DFT results

Ba$_4$Bi$_3$MnO$_{12}$ (Im$\bar{3}$m) by r2SCAN -> elastic stiffness constant C$_{11}$ 247 GPa, elastic stiffness constant C$_{12}$ 73.1 GPa, elastic stiffness constant C$_{44}$ 69.5 GPa
CaRu2Ga2B (P4/mmm) by r2SCAN -> optical absorption per unit volume of a small spherical particle in water between 400 and 700 nm 15 μm²/μm³, optical absorption per unit volume of a small spherical particle in water between 700 and 1350 nm 8.7 μm²/μm³